First-principles data

TaAs2, (101) film, about 10 Å thick, with P for the outermost As by HSE06 => calculated band gap 0.00 eV